Computed values

According to r2SCAN, GaRhO3 (P6_3/mmc, No. 194) has a modulus of rigidity of 106 GPa and a Young's modulus of elasticity of 275 GPa. According to r2SCAN, Co2Pt (Immm, No. 71) has a volume of 12.5 Å3/atom. According to perturbation theory (r2SCAN), CuAgP4 (P2_1, No. 4) (temperature: 600, bands: hse06, carriers: holes, doping: 19) has an optical dielectric constant (AMSET input) of 13.7. At the phonons alone in r2SCAN, at 300 K level, NaCaCu2H6 (P4/mmm, No. 123) shows an electron MFP at room temperature (r²SCAN, incl. SOC correction if any) of 22.8 nm and a resistivity due to electron-phonon scattering at room temperature of 9.73 μΩ cm. At the r2SCAN level, Rb4Si5O12 (P4_2/n, No. 86) (temperature: 300) shows a LTC in the direction of easiest heat flow at room temperature from the phonon Boltzmann equation at the r2SCAN level of 2.74 W/m-K, an average lattice thermal conductivity κL at room temperature without isotope scattering (Boltzmann transport equation, r2SCAN) of 1.75 W/m-K, a four-phonon scattering fraction for heat-carrying modes at room temperature from the Boltzmann transport equation with r2SCAN of 10.0 %, a Λ at κ_cum/κL = 0.5 (r2SCAN phonon BTE, 300 K) of 14.0 nm, a lattice thermal conductivity κa at room temperature from r2SCAN BTE calculations of 1.23 W/m-K and a κ_lat,b (300 K, BTE, r2SCAN) of 1.23 W/m-K. At the r2SCAN level, CoFe2N3 (Imm2, No. 44) shows a formation enthalpy of -0.03 eV per atom. At the rev-vdW-DF2 level, CAsOF7 (P2_1/m, No. 11) shows a formation enthalpy of -1.90 eV per atom. According to r2SCAN, Pd3BeZn2 (P4/mmm) (spin-orbit: if heavy) has a ρph(300 K) along the best-conducting direction (r2SCAN, SOC-corrected where applicable) of 3.50 μΩ cm, a ρ_max/ρ_min over directions (r2SCAN, SOC-corrected where applicable) of 1.58, a Ziman resistivity ρe-ph at T = 77 K (r²SCAN plus SOC correction, if any) of 0.71 μΩ cm, a phonon-limited TCR at room temperature (r2SCAN, including any SOC correction) of 0.376 % per K, a r2SCAN Drude scattering time τ of electrons at room temperature, including any SOC correction of 21.0 fs and a plasma frequency ωp (r²SCAN, with any spin-orbit correction) of 7.10 eV. At the r2SCAN+rVV10 level, AgScTe2 (P-3m1, No. 164) shows a fully quasi-harmonic mean linear thermal expansivity at room temperature computed with r2SCAN of 20.9 ×10⁻⁶ K⁻¹, a r²SCAN fraction of the positive part of CTE(300 K) compensated by modes with γi < 0 of 0.00 % and an isentropic pressure derivative of temperature (∂T/∂p)_S at room temperature (vdW-corrected r2SCAN) of 10.5 K/GPa. According to Meep, on r2SCAN with the gap of HSE06, Ti2NbO5N (P2_1/c, No. 14) has an efficiency of one zone of a flat lens at a wavelength of 532 nm of 75 %. At the strained cells' levels (r2SCAN, without spin-orbit coupling) level, Cs2ZnO2 (Ibam, No. 72) (temperature: 900, bands: hse06, carriers: electrons, doping: 19) shows a CBM deformation potential E_def of 5.2 eV. According to r2SCAN+rVV10, NdBiTe (P4/nmm, No. 129) has a volume of 31.2 Å3/atom.